{"compound": "non-crystalline HfO2 confined between the (001) faces of two Ti3AlC electrodes", "system": "O atom (bonded to 3 Hf at 2.13 to 2.25 Å and 1 Ti at 2.31 Å; 2.4 Å into the amorphous HfO2 from the electrode's outer plane) in a stack", "method": "r²SCAN", "remark": "one small model of the interface; the stack's own moments are left out", "Bader charge of O (ground state) [e]": -1.40, "gain of electrons on the atom with a core hole (in the bands within about 1 eV of the Fermi level)": -0.01}
{"compound": "underdense amorphous InGaZnO4 of density 4.75 g/cm³", "system": "O atom (bonded to 2 In and 2 Zn; 3.17 Å from the defect) at an O vacancy (charge +2; the missing O was bonded to 2 In, 1 Ga and 1 Zn; nearest metals Ga at 2.1 Å, In at 2.2 Å, In at 2.7 Å, Zn at 2.9 Å and Ga at 3.1 Å)", "method": "LAK on r2SCAN geometries", "remark": "such values missed their lab check; a learned potential made the glass; includes a lasting rearrangement of the glass", "quadrupole coupling C_Q of ¹⁷O [MHz]": -1.94}
{"compound": "gaseous SeH(NCO)⁺", "system": "doublet, cation of: hydrido(isocyanato)selenium", "method": "ωB97X-D3(BJ)", "Hirshfeld charge on the Se atom [e]": 0.65, "Hirshfeld charge on the H atom [e]": 0.14, "Hirshfeld charge on the isocyanato ligand [e]": 0.22, "Hirshfeld spin population on the Se atom": 0.67, "Hirshfeld spin population on the H atom": 0.01, "Hirshfeld spin population on the isocyanato ligand": 0.32}
{"compound": "HNMe2 adsorbed on 4H-SiC(0001), with one H on each top Si atom", "system": "coverage 1.02 per nm², intact", "method": "rev-vdW-DF2//r2SCAN+rVV10", "remark": "not checked against measurements", "adsorption energy (negative if bound) [eV]": -0.24}
{"compound": "reaction Ti(N(CH3)2)* → Ti(CH3NCH2)* + H* on Si/Ti-terminated C54-TiSi2(131) (axes a < b < c)", "method": "RPBE//rev-vdW-DF2", "remark": "this method puts whole depositions too far uphill", "reaction energy (each species adsorbed separately) [eV]": 0.26}
{"compound": "NH3 adsorbate on a bare hexagonal La2O3(0001) slab", "system": "not dissociated, surface concentration 0.83E14 cm-2", "method": "r2SCAN+rVV10", "adsorption energy (negative if bound) [eV]": -0.68}
{"compound": "h-BN", "system": "H(i), at the measured lattice, charge -1, atom: B with 1 H at 1.21 Å and 3 N at 1.54 Å, 1.2 Å from the defect", "method": "r2SCAN ΔSCF", "remark": "such values missed their lab check, which had only other elements", "core-level B 1s binding-energy shift (relative to the perfect crystal) [eV]": -2.69, "initial-state part of the B 1s shift (relative to the perfect crystal) [eV]": -2.62, "final-state (screening) part of the B 1s shift (relative to the perfect crystal) [eV]": -0.07}
{"compound": "OH-terminated SiO2(101) (α-cristobalite, single silanols, 4.9 OH nm⁻²)", "system": "etch step (*O)3Sn(OH) + HF(g) → (*O)3SnF + H2O(g) (HF replacing OH; Sn in place of the reacting Si atom), 1.63 nm² supercell", "method": "HSE06-D3(BJ)//r2SCAN+rVV10", "remark": "r2SCAN+rVV10 missed its lab check on barriers; a higher saddle may lie on the way; the saddle covers only a later part of the step; the saddle covers only part of the step", "reverse barrier (from the adsorbed products) [eV]": 0.12}
{"compound": "Ta at the Σ3 (112)[1-10] symmetric tilt grain boundary in fcc Rh", "system": "one solute atom per 0.71 nm²", "method": "r²SCAN", "remark": "only its sign was checked against measurements", "Rice-Wang change in the work of separation per solute atom (negative if embrittling) (solute at its most stable site on either fracture surface) [eV]": -0.38, "change in the work of separation per area (solute at its most stable site on either fracture surface) [J/m²]": -0.09}
{"compound": "Mo(110) with one threefold-site O atom per two top-layer Mo atoms (2×1 periodicity)", "system": "surface Mo atom (bonded to 2 O and 10 Mo, and to S of the adsorbate; 1.1 Å below the adsorbate-free surface's top heavy atom) beside reacted EtSH (split into C2H5S (on Mo) and H (on Mo)), surface concentration Γ = 0.89 nm⁻²", "method": "RPBE ΔSCF on r2SCAN+rVV10 geometries", "remark": "its lab check passed, but had no case like this; other products may be lower", "core-level Mo 3d5/2 binding energy (from the Fermi level, calibrated to one measured line) [eV]": 228.29, "core-level Mo 3d5/2 binding-energy shift (relative to the substrate's own line) [eV]": 0.39}
{"compound": "gas-phase dissociative electron attachment e⁻ + AsMe2(NCO) → AsMe2 + NCO⁻", "method": "r2SCAN-D4//ωB97X-D3(BJ)", "remark": "not checked against measurements", "thermochemical threshold energy at 0 K [eV]": 0.02}
{"compound": "amorphous Ga-Zn-O with Ga:Zn = 5:1", "system": "O atom (neighbours Ga at 1.80 Å (which has 3 O), Ga at 2.04 Å (5 O), Ga at 2.09 Å (5 O); 2.95 Å from the defect) at an O vacancy (charge +1; the missing O was bonded to 3 Ga and 1 Zn; nearest metals Ga at 1.6 Å, Ga at 1.9 Å, Zn at 2.6 Å, Ga at 2.8 Å and Ga at 3.6 Å)", "method": "LAK on r2SCAN geometries", "remark": "a learned potential made the glass; this form is never the stable one in HSE06", "net s spin on the atom (in its PAW sphere) [electrons]": 0.005, "net p spin on the atom (in its PAW sphere) [electrons]": 0.110}